1. WRu2Zn (space group P4/mmm), (110) surface plane, 8.6 Å thick: hybrid DFT (HSE06) (remark: doubtful: it includes the strain energy of another functional's geometry) surface energy 2.63 J/m²
2. Cu2InAlSe4 (space group I-42m), (100) surface plane, 11.3 Å thick: DFT (r2SCAN) (remark: doubtful: it includes the strain energy of another functional's geometry) surface energy 0.75 J/m²
3. Pt3AgCu8 (space group C2/m), (001) surface plane, 19.2 Å thick: EAM (force field) (remark: doubtful: the cells may differ in a second way, such as a distortion that only some of them made, so their differences needn't come from the stated change) surface energy 1.89 J/m²
4. LaRhNiSi2 (space group P4/nmm), (100) surface plane, 6.1 Å thick: WC (remark: doubtful: it includes the strain energy of another functional's geometry) surface energy 1.89 J/m²
5. Pd2AgSn4 (space group R-3m), (10-11) surface plane, 11.2 Å thick: DFT-PBEsol surface energy 0.76 J/m²
6. CrRh4 (space group I4/m), (110) surface plane, 4.2 Å thick: DFT (r2SCAN) (remark: doubtful: it includes the strain energy of another functional's geometry) surface energy 2.70 J/m²
7. Zr2Rh2Au (space group P4/mbm), (100) surface plane, 3.7 Å thick: hybrid DFT (HSE06) (remark: doubtful: it includes the strain energy of another functional's geometry) surface energy 1.88 J/m²
8. Cs2MgI4 (space group I4/mmm), (100) surface plane, 8.7 Å thick: hybrid DFT (HSE06) surface energy 0.11 J/m²
9. CoPt3 (space group Pm-3m), (111) surface plane, 8.8 Å thick: SCAN+rVV10 (remark: doubtful: it includes the strain energy of another functional's geometry) surface energy 1.65 J/m²
10. 2H-BaNiO3, (11-20) surface plane, 8.4 Å thick: vdW-DF2 (remark: doubtful: it includes the strain energy of another functional's geometry) surface energy 1.13 J/m²
11. BiInO3 (space group R3c), (11-20) surface plane, 8.8 Å thick: MACE-MPA-0 (machine-learned potential) surface energy 0.84 J/m²
12. Zr3RhGa5 (space group P-62m), (10-10) surface plane, 5.7 Å thick: HISS (remark: doubtful: it includes the strain energy of another functional's geometry) surface energy 1.83 J/m²
13. SrRuRhP2 (space group I-4m2), (100) surface plane, 5.9 Å thick: DFT-PBEsol surface energy 1.62 J/m²
14. Hf3RuZn2 (space group P4/mmm), (110) surface plane, 4.6 Å thick: DFT-PBEsol surface energy 2.00 J/m²
15. AlSnO3 (space group P-31m), (11-20) surface, 5.0 Å film: DFT-PBEsol surface energy 0.94 J/m²
16. WRu2Ga (space group P4/mmm), (110) surface plane, 6.3 Å thick: hybrid DFT (HSE06) (remark: doubtful: it includes the strain energy of another functional's geometry) surface energy 2.50 J/m²